cadmium mercury sulfide (Cd2HgS3) (space group #119) (biaxial ε_∥ = +2%, (001) plane) was studied in r²SCAN, where its energy relative to the unstrained cell equals 2.527 meV/atom and its mean in-plane stress, positive in tension equals 0.819 GPa. ZrHfSi2O8 (space group #119) (biaxial ε_∥ = -4.5%, (110) plane) was studied in r²SCAN, where its mean electron mass equals 1.74 m_e. ZrSiO4 (space group F-43m) (on the lattice of GeSiO4) was studied in HSEsol, where its calculated smallest direct gap equals 6.684 eV. SrCa (space group Pmma) was studied in PET-OMat-S (machine-learned potential), where its bulk modulus equals 14 GPa. Within MACE-MPA-0 (machine-learned potential), PbSc2NbO6 (space group R32) (remark: without LO-TO splitting) is found to have a top optical phonon of 691 cm-1. FeNbSe4 (space group P-6m2) (+1.5% uniaxial strain along [11-20], other dimensions held) was studied in rev-vdW-DF2, where its net moment equals 0.2 μB/atom. PbSiCl6 (space group P312) (+2.25% shear strain between [11-20] and [0001]) was studied in PBEsol+D3, where its energy relative to the unstrained cell equals 0.051 meV/atom and its shear stress equals 0.025 GPa. LaLuAl2O6 (space group I-42m) (+1% biaxial strain in the (001) plane) was studied in r²SCAN, where its mean electron mass equals 0.71 m_e. Within AM05, rock-salt VC (space group Fm-3m) (remark: without LO-TO splitting) is found to have a top optical phonon of 576 cm-1. Within PBEsol, lanthanum scandium aluminum oxide (La2ScAlO6) (space group #123) is found to have an energy of formation of -3.4 eV/atom. Within revPBE, magnesium cadmium zinc selenide (Mg2CdZnSe4) (space group #12) is found to have a calculated band gap of 0.6 eV. A sheet of MoS2 (+2% uniaxial strain along a shortest lattice vector) was studied in PBE+SOC, where its ionization energy equals 5.9 eV.